- hexagonal Cu3 Zn2 Zr1 (P6_3/mmc): r2SCAN Zr 4d PDOS per atom integrated over occupied states 3.4, occupied Zr 4d band centre relative to EF -2.12 eV, Cu 3d PDOS per atom integrated over occupied states 9.7, occupied Cu 3d band centre relative to EF -3.32 eV, Zn 3d PDOS per atom integrated over occupied states 10, occupied Zn 3d band centre relative to EF -7.37 eV
- monoclinic Bi1 Br1 Mg1 S2 (C2/m): r2SCAN Bi 6s PDOS per atom integrated over occupied states 1.9, VBM-referenced center of mass of the occupied Bi 6s partial DOS -9.65 eV, Bi 6p PDOS per atom integrated over occupied states 2.2, S 3p PDOS per atom integrated over occupied states 4.9, VBM-referenced center of mass of the occupied S 3p partial DOS -1.89 eV, Br 4p PDOS per atom integrated over occupied states 5.7
- orthorhombic As2 La1 Rh1 (Cmcm): r2SCAN La 5d PDOS per atom integrated over occupied states 2.1, La 4f PDOS per atom integrated over occupied states 0.2, occupied La 4f band centre relative to EF -1.72 eV, Rh 4d PDOS per atom integrated over occupied states 8.3, occupied Rh 4d band centre relative to EF -2.98 eV, As 4s PDOS per atom integrated over occupied states 1.6
- Cu9Zn2Ga (P4/mmm): r2SCAN Cu 3d PDOS per atom integrated over occupied states 9.8, occupied Cu 3d band centre relative to EF -3.28 eV, Zn 3d PDOS per atom integrated over occupied states 10, occupied Zn 3d band centre relative to EF -7.71 eV, Ga 4s PDOS per atom integrated over occupied states 1.4, occupied Ga 4s band centre relative to EF -7.11 eV
- orthorhombic Ge1 Pd1 Pt6 (Fmmm): r2SCAN Ge 4p PDOS per atom integrated over occupied states 2.6, occupied Ge 4p band centre relative to EF -5.00 eV
- tetragonal P1 Se1 Th1 (P4/nmm): r2SCAN Th 6d PDOS per atom integrated over occupied states 2.5, Th 5f PDOS per atom integrated over occupied states 0.6, occupied Th 5f band centre relative to EF -2.65 eV, P 3p PDOS per atom integrated over occupied states 3.4, occupied P 3p band centre relative to EF -3.22 eV, Se 4p PDOS per atom integrated over occupied states 4.5
- orthorhombic B2 In1 Nb1 O6 (Pmn2_1): r2SCAN B 2p PDOS per atom integrated over occupied states 1.0, VBM-referenced center of mass of the occupied B 2p partial DOS -5.59 eV, O 2p PDOS per atom integrated over occupied states 4.9, VBM-referenced center of mass of the occupied O 2p partial DOS -3.74 eV
- WNi4Pd (F-43m): r2SCAN W 5d PDOS per atom integrated over occupied states 5.0, occupied W 5d band centre relative to EF -3.37 eV, Ni 3d PDOS per atom integrated over occupied states 8.8, occupied Ni 3d band centre relative to EF -2.37 eV, Pd 4d PDOS per atom integrated over occupied states 9.2, occupied Pd 4d band centre relative to EF -3.73 eV
- SrAg2In4 (Pnma): r2SCAN Ag 4d PDOS per atom integrated over occupied states 9.8, occupied Ag 4d band centre relative to EF -5.29 eV, In 5s PDOS per atom integrated over occupied states 1.3, occupied In 5s band centre relative to EF -5.35 eV, In 5p PDOS per atom integrated over occupied states 2.2, occupied In 5p band centre relative to EF -2.77 eV
- triclinic B6 Ba2 O13 Zn2 (P-1): r2SCAN Ba 5p PDOS per atom integrated over occupied states 5.9, VBM-referenced center of mass of the occupied Ba 5p partial DOS -10.69 eV, Zn 3d PDOS per atom integrated over occupied states 9.9, VBM-referenced center of mass of the occupied Zn 3d partial DOS -3.93 eV, B 2p PDOS per atom integrated over occupied states 1.1, VBM-referenced center of mass of the occupied B 2p partial DOS -5.14 eV
- InGaSn6 (P4/mmm): r2SCAN In 5s PDOS per atom integrated over occupied states 1.4, occupied In 5s band centre relative to EF -4.46 eV, In 5p PDOS per atom integrated over occupied states 1.7, occupied In 5p band centre relative to EF -4.30 eV, Ga 4s PDOS per atom integrated over occupied states 1.6, occupied Ga 4s band centre relative to EF -4.95 eV
- CsP7 (Pbcm): r2SCAN+rVV10 Cs 5p PDOS per atom integrated over occupied states 6.0, VBM-referenced center of mass of the occupied Cs 5p partial DOS -8.83 eV, P 3p PDOS per atom integrated over occupied states 3.4, VBM-referenced center of mass of the occupied P 3p partial DOS -3.99 eV
- cubic Ag3 Cs4 Cu1 F12 (Im-3m): r2SCAN+U Cs 5p PDOS per atom integrated over occupied states 6.0, occupied Cs 5p band centre relative to EF -6.11 eV, Ag 4d PDOS per atom integrated over occupied states 9.5, occupied Ag 4d band centre relative to EF -2.42 eV, Cu 3d PDOS per atom integrated over occupied states 8.8, occupied Cu 3d band centre relative to EF -5.50 eV
- KH2PO4 (Cc): r2SCAN K 3p PDOS per atom integrated over occupied states 6.0, VBM-referenced center of mass of the occupied K 3p partial DOS -10.75 eV, H 1s PDOS per atom integrated over occupied states 0.4, VBM-referenced center of mass of the occupied H 1s partial DOS -7.33 eV, P 3p PDOS per atom integrated over occupied states 1.1, VBM-referenced center of mass of the occupied P 3p partial DOS -4.89 eV
- hexagonal Sr1 Zn4 Zr1 (P6/mmm): r2SCAN Zr 4d PDOS per atom integrated over occupied states 3.9, occupied Zr 4d band centre relative to EF -1.85 eV, Zn 3d PDOS per atom integrated over occupied states 10, occupied Zn 3d band centre relative to EF -7.30 eV
- triclinic FePO4 (iron phosphate) (P-1): r2SCAN+U Fe 3d PDOS per atom integrated over occupied states 5.6, VBM-referenced center of mass of the occupied Fe 3d partial DOS -5.45 eV, P 3p PDOS per atom integrated over occupied states 1.0, VBM-referenced center of mass of the occupied P 3p partial DOS -5.02 eV, O 2p PDOS per atom integrated over occupied states 5.1, VBM-referenced center of mass of the occupied O 2p partial DOS -2.80 eV
- Hf3Zr3In2 (Pmmm): r2SCAN Hf 5d PDOS per atom integrated over occupied states 3.0, occupied Hf 5d band centre relative to EF -1.51 eV, Zr 4d PDOS per atom integrated over occupied states 3.1, occupied Zr 4d band centre relative to EF -1.48 eV, In 5s PDOS per atom integrated over occupied states 1.1, occupied In 5s band centre relative to EF -6.41 eV
- hexagonal Mn2 Ta1 (P6_3/mmc): r2SCAN Ta 5d PDOS per atom integrated over occupied states 4.2, occupied Ta 5d band centre relative to EF -2.21 eV, Mn 3d PDOS per atom integrated over occupied states 5.7, occupied Mn 3d band centre relative to EF -2.81 eV
- monoclinic Ag2 Au1 Ga8 (C2/m): r2SCAN Ag 4d PDOS per atom integrated over occupied states 9.7, occupied Ag 4d band centre relative to EF -5.26 eV, Au 5d PDOS per atom integrated over occupied states 9.5, occupied Au 5d band centre relative to EF -5.64 eV, Ga 4s PDOS per atom integrated over occupied states 1.2, occupied Ga 4s band centre relative to EF -6.11 eV
- tetragonal Mo1 Pd1 Pt1 Rh1 (P4mm): r2SCAN Mo 4d PDOS per atom integrated over occupied states 5.1, occupied Mo 4d band centre relative to EF -3.16 eV, Rh 4d PDOS per atom integrated over occupied states 8.2, occupied Rh 4d band centre relative to EF -2.98 eV, Pd 4d PDOS per atom integrated over occupied states 9.3, occupied Pd 4d band centre relative to EF -2.70 eV
- InHf4S8 (R-3m): r2SCAN+rVV10 In 5s PDOS per atom integrated over occupied states 1.8, occupied In 5s band centre relative to EF -3.70 eV, In 5p PDOS per atom integrated over occupied states 0.9, Hf 5d PDOS per atom integrated over occupied states 2.7, S 3p PDOS per atom integrated over occupied states 4.6, occupied S 3p band centre relative to EF -4.20 eV
- tetragonal Al1 Hf2 Ta1 (P4/mmm): r2SCAN Hf 5d PDOS per atom integrated over occupied states 3.1, occupied Hf 5d band centre relative to EF -1.68 eV, Ta 5d PDOS per atom integrated over occupied states 4.0, occupied Ta 5d band centre relative to EF -1.30 eV, Al 3p PDOS per atom integrated over occupied states 2.4, occupied Al 3p band centre relative to EF -2.46 eV
- tetragonal Ga5 Nb1 Rh4 (P4/mmm): r2SCAN Nb 4d PDOS per atom integrated over occupied states 4.3, occupied Nb 4d band centre relative to EF -2.47 eV, Rh 4d PDOS per atom integrated over occupied states 8.4, occupied Rh 4d band centre relative to EF -3.19 eV, Ga 4s PDOS per atom integrated over occupied states 1.0, occupied Ga 4s band centre relative to EF -8.06 eV
- monoclinic Gd1 I1 O4 W1 (C2/m): r2SCAN Gd 5d PDOS per atom integrated over occupied states 1.2, VBM-referenced center of mass of the occupied Gd 5d partial DOS -5.05 eV, Gd 4f PDOS per atom integrated over occupied states 7.1, VBM-referenced center of mass of the occupied Gd 4f partial DOS -5.38 eV, W 5d PDOS per atom integrated over occupied states 3.1, VBM-referenced center of mass of the occupied W 5d partial DOS -6.73 eV
- triclinic C15H13Cl2NO2 (P-1): r2SCAN+rVV10 N 2p PDOS per atom integrated over occupied states 3.8, VBM-referenced center of mass of the occupied N 2p partial DOS -5.77 eV, Cl 3p PDOS per atom integrated over occupied states 5.0, VBM-referenced center of mass of the occupied Cl 3p partial DOS -3.74 eV
- orthorhombic H4 I1 Na1 (Immm): r2SCAN+rVV10 H 1s PDOS per atom integrated over occupied states 1.0, VBM-referenced center of mass of the occupied H 1s partial DOS -5.42 eV, I 5p PDOS per atom integrated over occupied states 5.8, VBM-referenced center of mass of the occupied I 5p partial DOS -0.68 eV
- La8As3NSe4 (R-3m): r2SCAN+rVV10 La 5d PDOS per atom integrated over occupied states 1.9, occupied La 5d band centre relative to EF -2.85 eV, La 4f PDOS per atom integrated over occupied states 0.2, occupied La 4f band centre relative to EF -2.34 eV, As 4s PDOS per atom integrated over occupied states 1.4, occupied As 4s band centre relative to EF -10.54 eV
- tetragonal Ca1 P3 Pd4 (P4/mmm): r2SCAN Pd 4d PDOS per atom integrated over occupied states 9.2, occupied Pd 4d band centre relative to EF -3.66 eV, P 3p PDOS per atom integrated over occupied states 3.7, occupied P 3p band centre relative to EF -4.82 eV
- CuZn4 (I4/m): r2SCAN Cu 3d PDOS per atom integrated over occupied states 9.8, occupied Cu 3d band centre relative to EF -3.72 eV, Zn 3d PDOS per atom integrated over occupied states 10, occupied Zn 3d band centre relative to EF -8.14 eV
- monoclinic F6 K2 Rb1 Tl1 (P2_1/c): r2SCAN Tl 6p PDOS per atom integrated over occupied states 0.5, VBM-referenced center of mass of the occupied Tl 6p partial DOS -1.95 eV, F 2p PDOS per atom integrated over occupied states 5.7, VBM-referenced center of mass of the occupied F 2p partial DOS -0.98 eV
- orthorhombic Ag2O3 (silver(III) oxide) (Fdd2): r2SCAN Ag 4d PDOS per atom integrated over occupied states 9.1, VBM-referenced center of mass of the occupied Ag 4d partial DOS -3.93 eV, O 2p PDOS per atom integrated over occupied states 4.9, VBM-referenced center of mass of the occupied O 2p partial DOS -2.76 eV
- orthorhombic La1 O1 S1 (Cmce): r2SCAN La 5d PDOS per atom integrated over occupied states 1.3, VBM-referenced center of mass of the occupied La 5d partial DOS -3.61 eV, La 4f PDOS per atom integrated over occupied states 0.2, VBM-referenced center of mass of the occupied La 4f partial DOS -2.76 eV, O 2p PDOS per atom integrated over occupied states 4.7, VBM-referenced center of mass of the occupied O 2p partial DOS -3.27 eV